DFT results

titanium nickel phosphide Ti₄Ni₃P₈ in #115
functional: DFT-r2SCAN
average DOS within approximately ±0.4 eV of the Fermi level: 0.425 states/eV per atom

NiO, sheet
functional: DFT-PBEsol
average DOS within approximately ±0.4 eV of the Fermi level: 0.897 states/eV per atom
spin polarisation of the electronic states near the Fermi level: -39.48 %
mean 2D Young's modulus: 104.3 N/m
highest spin moment of any atom: 0.818 Bohr magnetons

molybdenum rhenium sulfide Mo₃ReS₈ in #187, at 1.5 GPa
functional: GFN1-xTB (tight binding)
remark: doubtful: it relaxed to a cell whose proportions differ from the given one's by over 8%
average DOS within approximately ±0.4 eV of the Fermi level: 0.212 states/eV per atom

ordered W₀.₆Mo₀.₄Si₂ in #12, +2% uniaxial strain along [010]
functional: DFT-PBEsol
average DOS within approximately ±0.4 eV of the Fermi level: 0.127 states/eV per atom
strain energy: 6.180 meV atom⁻¹
σ (uniaxial, tension positive): 7.398 GPa

lead gallium telluride PbGa₄Te₇ in #164, -3% biaxial strain in the (0001) plane
functional: PBE+D3(BJ)
average DOS within approximately ±0.4 eV of the Fermi level: 0.429 states/eV per atom
strain energy: 11.42 meV atom⁻¹
avg. in-plane stress (+ = tension): -2.074 GPa

lanthanum tetraboride in #127
functional: DFT-r2SCAN
average DOS within approximately ±0.4 eV of the Fermi level: 0.135 states/eV per atom

ordered WGe₀.₅Si₁.₅ in #109
functional: DFT-PBE
remark: doubtful
average DOS within approximately ±0.4 eV of the Fermi level: 0.155 states/eV per atom

zirconium niobium oxide Zr₃Nb₂O₁₀ in #12
functional: DFT-PBEsol
remark: doubtful: the average over energy may be far from the value at the Fermi level itself, and can even change the other way
average DOS within approximately ±0.4 eV of the Fermi level: 0.483 states/eV per atom

Cr2WMoN4 in P3m1
functional: DFT-PBEsol
remark: doubtful
average DOS within approximately ±0.4 eV of the Fermi level: 0.588 states/eV per atom

rhenium molybdenum oxide Re₃MoO₁₂ in #229
functional: DFT-r2SCAN
remark: doubtful
average DOS within approximately ±0.4 eV of the Fermi level: 0.189 states/eV per atom

ordered Ge₀.₅Si₄.₅C in #8, -3% biaxial strain in the (010) plane
functional: DFT-PBEsol
average DOS within approximately ±0.4 eV of the Fermi level: 0.128 states/eV per atom
strain energy: 21.82 meV atom⁻¹
avg. in-plane stress (+ = tension): -7.030 GPa

chromium hafnium niobium nitride CrHf₄NbN₆ in #164
functional: optB86b-vdW
average DOS within approximately ±0.4 eV of the Fermi level: 0.327 states/eV per atom
spin polarisation of the electronic states near the Fermi level: -9.65 %
highest spin moment of any atom: 1.913 Bohr magnetons

strontium titanium ruthenium oxide Sr₃TiRu₂O₉ in #65
functional: DFT-PBE
average DOS within approximately ±0.4 eV of the Fermi level: 0.342 states/eV per atom
spin polarisation of the electronic states near the Fermi level: -21.69 %
highest spin moment of any atom: 1.263 Bohr magnetons

Au₂CuIn₃Sn₆ intermetallic in #156, +1.6% biaxial strain in the (0001) plane
functional: BLYP
average DOS within approximately ±0.4 eV of the Fermi level: 0.448 states/eV per atom

ruthenium vanadium oxide RuV₃O₈ in #65
functional: DFT-PBEsol
remark: doubtful
average DOS within approximately ±0.4 eV of the Fermi level: 0.553 states/eV per atom
spin polarisation of the electronic states near the Fermi level: 43.47 %
highest spin moment of any atom: 0.536 Bohr magnetons

gold gallium telluride AuGaTe₂ in #129
functional: DFT-PBEsol
average DOS within approximately ±0.4 eV of the Fermi level: 0.425 states/eV per atom